## TaVWMo [No. 65]
TM results
density of states within about 0.4 eV of the Fermi energy: 0.827 states/eV per atom

## MgZrPdZn [No. 216], neutral zirconium antisite on the magnesium site (Zr_Mg), calculated in a cell of 32 atoms
DFT-LDA results
remark: doubtful: the average over energy may be far from the value at the Fermi level itself, and can even change the other way
density of states within about 0.4 eV of the Fermi energy: 0.512 states/eV per atom

## ordered Cd₀.₄Hg₀.₂Mg₀.₄S₀.₈Se₀.₂ [No. 44]
r²SCAN+D3(BJ) results
remark: doubtful: it includes the strain energy of another functional's geometry
formation energy referenced to the Imm2 phases of Cd₃Mg₂S₄Se and Hg₃Mg₂S₄Se: 1.057 meV atom⁻¹

## Hf₅ZrFeSn₂ [No. 38]
HSE results
E_f: -0.23 eV per atom

## Cs₃ClBr₂ [No. 164]
HSE results
theoretical largest spacing between adjacent energy levels near the Fermi level: 5.571 eV
theoretical energy of the lowest unoccupied state relative to the highest occupied state: 5.571 eV

## Sr₅Ge₂Sb [No. 69], neutral missing antimony atom (v_Sb), calculated in a cell of 32 atoms
r²SCAN results
density of states within about 0.4 eV of the Fermi energy: 0.319 states/eV per atom

## CrIr₇ [No. 225], palladium atom occupying an iridium lattice site (Pd_Ir) (next to 12 Ir), on 1 of 28 sublattice sites
OFR2 results
remark: doubtful
total spin moment m_s of the cell: 7.397 μ_B

## BiInSb₂Se₆ [No. 8], 2D sheet, 2-layer slab
r²SCAN+D3(BJ) results
remark: doubtful
EA: 4.60 eV

## Cu₈Se(100) [No. 139], slab thickness = 15.6 Å
GGA-PBEsol results
surface energy per unit area: 1.30 J m-2

## MnIn₂SnO₆ [No. 148]
N12 results
remark: not the ground state
density of states within about 0.4 eV of the Fermi energy: 0.168 states/eV per atom
spin polarisation near the Fermi level: 94.68 %
maximum site-projected spin moment: 4.403 μ_B

## cubic boron phosphide, tellurium atom occupying a boron lattice site (Te_B), on 1 of 27 sublattice sites
PET-OMat-S (machine-learned potential) results
energy of substitution: 6.83 eV

## Ba₂ThCu₂Se₅ [No. 12]
GGA-PBEsol results
lowest zone-centre optic mode frequency (negative when imaginary): 54.91 cm^-1

## CaPd₆In₆ [No. 71], gold atom occupying a palladium lattice site (Au_Pd) (site 2 of 2), 8.33% Au doping
HSE12s results
density of states within about 0.4 eV of the Fermi energy: 0.384 states/eV per atom

## NiAgZn4 [C2/m], (100) surface, 4.3 Å film
HSE results
density of states within about 0.2 eV of the Fermi energy: 0.425 states/eV per atom

## YAgPd₆O₈ [No. 200], neutral interstitial hydrogen atom (Hᵢ), calculated in a cell of 32 atoms
DFT-LDA results
theoretical energy of the lowest unoccupied state relative to the highest occupied state: 0.000 eV

## B2 YIn [Pm-3m], neutral In vacancy, 32-atom cell, Y-rich
MACE-MPA-0 (machine-learned potential) results
formation energy E_f: 0.53 eV

## RbNaCdTeSe [No. 40]
DFT-LDA results
remark: doubtful: it includes the strain energy of another functional's geometry
formation energy referenced to the P2/m phases of RbNaCdTe₂ and RbNaCdSe₂: 3.840 meV atom⁻¹

## NbMo2 [I4/mmm], (001) surface, 9.5 Å film
DFT-LDA results
vacuum work function: 4.21 eV

## Mg2GaGe [P21/m]
GGA-PBEsol results
density of states within about 0.2 eV of the Fermi energy: 0.243 states/eV per atom
VRH shear modulus G: 24.65 GPa
aggregate Young's modulus Y (VRH): 64.35 GPa
ν_H: 0.305
polycrystalline P-wave velocity: 4.669 km/s
speed of sound (shear waves, polycrystal): 2.473 km/s

## Mg3MnO4 [I4/mmm], (100) surface, 8.5 Å film
rigid-ion Morse (force field) results
remark: not the ground state
surface energy per unit area: 1.05 J m-2

## LiCu₂SbSe₄ [No. 121], tin atom occupying an antimony lattice site (Sn_Sb), on 1 of 4 sublattice sites
PET-OMat-S (machine-learned potential) results
energy of substitution: -0.76 eV

## TaMoS2Te2 [Pm]
r²SCAN+rVV10 results
E_f: -0.73 eV per atom

## MgSiO3 post-perovskite [Cmcm], Ti substituting for Mg, 1 in 10
PBEsol+DMFT results
largest lasting magnetic moment of any d shell in the paramagnetic regime: 1.925 μ_B
max. d-shell μ_inst: 2.042 μ_B

## tricopper silicide [No. 12], neutral missing silicon atom (v_Si), supercell of 32 atoms, under copper-rich conditions
MACE-MPA-0 (machine-learned potential) results
formation energy E_f: 0.79 eV

## ordered Hf₃In₀.₅Al₀.₅ [No. 123], cadmium atom occupying an aluminum lattice site (Cd_Al), on 1 of 4 sublattice sites
r²SCAN results
density of states within about 0.4 eV of the Fermi energy: 0.781 states/eV per atom

## LaPd₅Al₂ [No. 139]
HSE results
theoretical bandgap: 0.00 eV

## In3GaAl4P8 [Pm], neutral P vacancy (site 2 of 8), 32-atom cell
r²SCAN results
average displacement of first-nearest-neighbor atoms away from the defect site: -0.064 Å
largest host-atom relaxation distance: 0.394 Å

## Ti₅PtZn₂(100) [No. 139], slab thickness = 3.8 Å
MACE-MPA-0 (machine-learned potential) results
surface energy per unit area: 1.54 J m-2

## In₃AsSb₂ [No. 156], neutral missing antimony atom (v_Sb) (site 1 of 4), 36-atom cell, chemical potentials of the pure elements
MS0 results
remark: doubtful: it includes the strain energy of another functional's geometry
formation energy E_f: 2.34 eV

## ordered Ba₀.₅Sr₁.₅HfSe₄ [No. 6]
GGA-PBEsol results
effective mass of electrons: 0.59 m_0

## CoPt₂Cu [No. 166]
PET-OMat-S (machine-learned potential) results
E_f: -0.10 eV per atom

## ordered AlAs₀.₈Sb₀.₂ [No. 8], neutral missing aluminum atom (v_Al) (site 5 of 5), 50-atom cell, chemical potentials of the pure elements
GGA-PBEsol results
formation energy E_f: 3.40 eV